Computed values

C16H26B2N2O8 [#1] by r²SCAN+rVV10 → CBM effective mass 27.00 mₑ
Cs2PmTbO4 [#10] by r2SCAN → CBM effective mass 0.52 mₑ
RbCaInCl4 [#107] by r²SCAN+rVV10 → CBM effective mass 0.96 mₑ
InSeS [P21/c] by r²SCAN+rVV10 → CBM effective mass 0.52 mₑ
ordered Na2Se0.8S0.2 [#87] by r²SCAN+rVV10 → CBM effective mass 0.28 mₑ
VSF3 [P21/c] by r²SCAN+U → CBM effective mass 12.00 mₑ
kotoite-type Mn3(BO3)2 by r²SCAN+U → CBM effective mass 0.48 mₑ
Li2SnBr6 [#148] by r²SCAN+rVV10 → CBM effective mass 2.30 mₑ
RbTl2TiBr6 [#2] by r²SCAN+U+rVV10 → CBM effective mass 4.30 mₑ
Na2Ag2MnCl6 [C2/m] by r²SCAN+U+rVV10 → CBM effective mass 0.40 mₑ
TaCl2F2 [#71] by r²SCAN+rVV10 → CBM effective mass 4.10 mₑ
Ca2ZnSnO5 [#36] by r2SCAN → CBM effective mass 0.34 mₑ
GdSbO2Br2 [#99] by r²SCAN+rVV10 → CBM effective mass 0.31 mₑ
BaGaIO6 [#149] by r2SCAN → CBM effective mass 0.62 mₑ
Tb(SO4)F·H2O [#14] by r2SCAN → CBM effective mass 2.30 mₑ
Tl2CuNiF6 [#123] by r²SCAN+U → CBM effective mass 4.50 mₑ
MgSn2Br6 [#12] by r²SCAN+rVV10 → CBM effective mass 0.61 mₑ
RbK(N3)2 [I422] by r2SCAN → CBM effective mass 1.20 mₑ
Cs2PtBr4 [#123] by r²SCAN+rVV10 → CBM effective mass 0.87 mₑ
V6F13 [#2] by r²SCAN+U → CBM effective mass 31.00 mₑ
BaGaSnH [#156] by r2SCAN → CBM effective mass 0.05 mₑ
KCaScCl6 [P-31c] by r²SCAN+rVV10 → CBM effective mass 33.00 mₑ
Li6Nb2O7 [#2] by r2SCAN → CBM effective mass 1.10 mₑ
Sr2V3O8 [C2/m] by r²SCAN+U → CBM effective mass 2.80 mₑ